First-principles data

tetragonal LaThCo4B4 (P4/mmm, tetragonal), double counting: fixed, bands: r2scan, kelvin: 600 by r2SCAN+DMFT at 600 K with a fixed double counting, paramagnetic → PM-state E_gap (DMFT) 0.0 eV, DFT+DMFT mass enhancement factor 1.11, γ_DMFT per f.u. 7.4 mJ/(mol K²), largest screened local moment along one axis from paramagnetic DMFT 0.03 Bohr magnetons, largest equal-time local moment along one axis in DMFT 1.39 Bohr magnetons
Ba2V3(PF6)F18 (R3m) by GW (G0W0@r2SCAN) → calculated electronic band gap 6.8 eV
triclinic Li3CoFeS4 (P1, triclinic) by r²SCAN → net magnetization 0.2 μB/atom
Ti4Te5 (C2/m) by r2SCAN+rVV10 → volume 25 A^3/atom
ZrFe4Al8 (I4/mmm) by r²SCAN → mass per unit volume 4.82 g cm⁻³, energy relative to competing phases -30 meV per atom, E_coh per atom 4.47 eV atom⁻¹, D(EF) 0.40 per eV per atom
K4Cr4Te7Se (R3m) by r2SCAN+rVV10 → heat of formation -0.8 eV atom⁻¹
monoclinic Be2V(PO4)2 (P21/c, monoclinic) by r2SCAN+U → maximum on-site magnetic moment 2.19 Bohr magnetons, magnetisation μ0M 0.00 T, FM stabilisation energy against the most favourable competing order -7 meV per magnetic atom
trigonal Ga2Mo4O9 (P-3c1, trigonal) by r2SCAN+U → mass per unit volume 6.58 g cm⁻³, energy relative to competing phases 22 meV per atom
monoclinic CsCuFe2Se4 (P2, monoclinic) by r²SCAN → maximum on-site magnetic moment 3.42 Bohr magnetons, magnetisation μ0M 0.00 T, FM stabilisation energy against the most favourable competing order -384.8 meV per magnetic atom
triclinic SrNbWTe5 (P-1, triclinic) by r²SCAN → mass per unit volume 6.53 g cm⁻³, energy relative to competing phases 181 meV per atom, E_coh per atom 4.02 eV atom⁻¹, D(EF) 0.27 per eV per atom
monoclinic InAlNbTe5 (P21, monoclinic) by r2SCAN+rVV10 → volume 33 A^3/atom
monoclinic Li2FeF4 (C2, monoclinic) by r2SCAN+U → volume 12 A^3/atom
orthorhombic Li2NiO2(130) surface (Cmc21, orthorhombic) by r2SCAN+U → γ_surf 0.9 J/m²
monoclinic CuFe5O8 (P2/c, monoclinic) by HSE06 → heat of formation -1.6 eV atom⁻¹
orthorhombic Mn3Zn (Cmcm, orthorhombic) by r²SCAN → energy relative to competing phases 14 meV per atom, D(EF) 0.49 per eV per atom
orthorhombic LaTi4Pd2 (Pmmn, orthorhombic) by r²SCAN → net magnetization 0.0 μB/atom